DFT (LDA) gives a substitutional oxygen impurity in a sheet of carbon (1 of 32 replaced) a VBM depth below vacuum of 4.3 eV.
revPBE predicts that a (001)-oriented surface of monoclinic HZO (P2<sub>1</sub>/m, monoclinic) (7.1 Å thick) (remark: doubtful: the cells may differ in a second way, such as a distortion that only some of them made, so their differences needn't come from the stated change) has an electron affinity (EA) of 2.3 eV.
PET-OMat-S (machine-learned potential) gives hexagonal WPdSi (P-62m, hexagonal) an elastic tensor component C<sub>44</sub> of 132.7 GPa and an ω<sub>max</sub>(Γ) of the simulation cell of 404.3 cm-1.
r²SCAN+rVV10 predicts that germanium-site bismuth in rhombohedral SnGeSTe (R3m, rhombohedral) (1 of 7 replaced) has an energy of substitution of 0.5 eV.
DFT (r2SCAN) gives a (100)-oriented surface of orthorhombic IrSbTe (Pca2<sub>1</sub>, orthorhombic) (9.6 Å thick) an electron affinity (EA) of 4.6 eV.
DFT (r2SCAN) gives gold-site platinum in tetragonal gold(I) bromide (P4<sub>2</sub>/ncm, tetragonal) (1 of 16 replaced) (remark: doubtful) a net magnetic moment of the simulation cell (spin only) of 0.333 μ_B and a maximum local spin moment of 0.131 μ_B.
DFT (PBEsol) gives the (0001) surface of K3P (P63/mmc) (10.1 Å film) an electron affinity (EA) of 1.8 eV.
DFT (PBEsol) gives a (11-20)-oriented surface of trigonal SnGe<sub>2</sub>SeTe<sub>2</sub> (P3m1, trigonal) (4.2 Å thick) an electron affinity (EA) of 4.0 eV.